ordered Hf0.5Zr0.5O2 [P2_1/c, monoclinic] / DFT (PBE) / minimum nearest-neighbour distance for Zr 2.112 Å